Calculated properties

At the hybrid DFT (HSE06) level, C$_{O}$-Ti$_{Zr}$ in m-zirconium(IV) oxide (charge +1, spin 1/2, on the O site with 3 Zr at a mean 2.09 Å, about C1 symmetry, nucleus: C with 1 O at 1.37 Å, 1 Ti at 1.97 Å and 2 Zr at 2.39 to 2.69 Å, part of the defect and with the most spin) (remark: this charge is never the stable one) shows a ¹³C Fermi contact term a of 59.3 MHz, a ¹³C anisotropic hyperfine parameter b (A∥ = a + 2b) of 52.9 MHz, a Voronoi spin population of the atom of 0.604 electrons, a s contribution to the site's PAW-sphere spin magnetisation of 0.019 electrons and a PAW-sphere p spin population of the atom of 0.295 electrons.
At the PBE0-D3(BJ)/SMD//B3LYP-D4 level, aqueous Ge–H oxidation of germanium, modeled as a GeH(GeH$_{3}$)(OH)-H cluster, with H$_{2}$O$_{2}$ as the oxidant (3 further explicit waters, etchant at 1 mol/L, multistep oxidation) (remark: this method missed its lab check; the change with temperature is unreliable; ωB97M-V's barriers for Ge and SiGe are far above those from measured etch rates) shows a log₁₀(k$_{TST}$/s⁻¹) per bond (80 °C, [etchant] = 1 M) of -9.7.
According to HISS, an O vacancy with added NH near the interface of Al2O3 on As-terminated In0.5Ga0.5As(001) (1.0 Å into the amorphous Al2O3 from interface 1, the upper As-terminated (001) face of In0.5Ga0.5As against Al2O3) (remark: one site in one model; includes a wider rearrangement of the stack; not checked against measurements) has a BE relative to a free NH radical (positive = bound), charge state 0 initial and final of 5.63 eV, a binding energy (positive if bound) relative to a free NH radical, Fermi level at the VBM of In$_{0.5}$Ga$_{0.5}$As of 5.63 eV, a passivation energy relative to a free NH radical (positive for binding), mid-gap Fermi level in In$_{0.5}$Ga$_{0.5}$As of 5.63 eV and a binding energy (positive if bound) relative to a free NH radical, Fermi level at the CBM of In$_{0.5}$Ga$_{0.5}$As of 5.63 eV.
At the ωB97X-D3(BJ) level, gaseous Sn(OH)(iPr-amd)⁻ (doublet, anion of: (N,N'-diisopropylacetamidinato)(hydroxo)tin) (remark: the ion is at best metastable) shows a Hirshfeld charge on Sn of -0.08 e, a Hirshfeld charge of the hydroxo ligand of -0.35 e, a Hirshfeld charge on the N,N'-diisopropylacetamidinato ligand of -0.57 e, a Hirshfeld spin on Sn of 0.83, a Hirshfeld spin population of the OH ligand of 0.06 and a Hirshfeld spin population on the N,N'-diisopropylacetamidinato ligand of 0.11.
According to DFT (r2SCAN), an In atom (bonded to 6 O; 2.60 Å from the defect) at interstitial H (charge -1; as a hydroxyl; nearest metals In at 2.5 Å, In at 2.6 Å, In at 2.8 Å, In at 2.9 Å and In at 3.3 Å) in amorphous In$_{2}$O$_{3}$ (a-In$_{2}$O$_{3}$) (remark: such values missed their lab check, which had only other elements; a learned potential made the glass; it may ionize in a larger cell; metals trap two of the electrons, and in HSE06 such forms are almost never as stable as charge +1) has a C_Q (e²qQ/h) of ¹¹⁵In of -207 MHz and an EFG tensor asymmetry of 0.67.
At the RPBE-D3//r²SCAN+rVV10 level, GaMe3 adsorbed on AlN(10-10), with one F on each top Al and one H on each top N (coverage 1.08 per nm², intact) (remark: not checked against measurements) shows a ΔE$_{ads}$ (negative means binding) of -0.57 eV.
At the rev-vdW-DF2//r²SCAN+rVV10 level, the Au(111) surface carrying 13.7 adsorbed fluorine atoms per nm², with no termination before adsorption (0.87 nm² cell) (remark: a rebuilt layer, which a real surface needn't reach; r2SCAN+rVV10 missed its lab check on level shifts) shows an electronic work function of 7.31 eV and a ΔWF vs. unmodified surface of 1.87 eV.
According to RPBE//rev-vdW-DF2, the elementary step HI* → H* + I* on the Si-terminated NbSi$_{2}$(10-12) surface bearing 5.2 pre-adsorbed I per nm² (1.53 nm² cell) (remark: not checked against measurements) has a ΔE$_{rxn}$ (species adsorbed separately) of -1.09 eV.
At the HSE06 ΔSCF on r²SCAN+rVV10 geometries level, a C atom (in C13H17HfO; bonded to 3 C and Hf; one of 2 alike) of reacted Hf(MeCp)2Me(OMe) (split into C13H17ClHfO (with Cl from the slab, with no bond to the surface) and CH3 (on Si)) on silicon (100) surface in the 2×1 reconstruction with one chlorine atom bonded to each dimer atom (coverage 0.42 per nm²) (remark: not checked against measurements; other products may be lower) shows a core-level C 1s binding-energy shift (relative to C bonded to 3 C and Hf in gaseous Hf(MeCp)2Me(OMe)) of -0.51 eV.
According to ωB97M(2) with measured sublimation enthalpies and rev-vdW-DF2's formation energy of the solid, the reaction Co(iPr-amd)2(g) + 2 SiH4(g) → CoSi2(s) + 4 CH3CCH(g) + 2 CH3CN(g) + 10 H2(g) + N2(g) (iPr-amd: N,N'-diisopropylacetamidinate) (remark: the same calculation in ωB97M-V missed its lab check) has a reaction enthalpy at 298 K of 9.23 eV.
At the DFT (r2SCAN) level, an O atom (bonded to 3 Ga; 2.88 Å from the defect) at an O vacancy holding one H (charge -1; as H on metal; the missing O was bonded to 1 In and 2 Ga; nearest metals Ga at 1.7 Å, Ga at 2.1 Å, Ga at 2.5 Å, In at 3.2 Å and In at 3.4 Å) in amorphous indium gallium zinc oxide with an atomic ratio of In:Ga:Zn = 1:2:1 (remark: not checked against measurements; a learned potential made the glass; metals trap two of the electrons, and in HSE06 such forms are almost never as stable as charge +1; includes a lasting rearrangement of the glass; without the cell's charged background, about 0.2 eV higher per unit of positive charge; with the core hole its sign may differ) shows an O 1s BE shift (initial state only) vs. mean O BE of the defect-free film of -0.02 eV and a defect-induced initial-state shift in the O 1s binding energy of the same atom of 0.03 eV.
At the RPBE//r²SCAN+rVV10 level, initially bare GaAs(110), after adsorbing 13.3 Cl per nm² (1.35 nm² cell) (remark: a rebuilt layer, which a real surface needn't reach; r2SCAN+rVV10 missed its lab check on level shifts) shows an E$_{vac}$(modified) − E$_{vac}$(unmodified), each relative to the potential deep in the slab of 1.48 eV.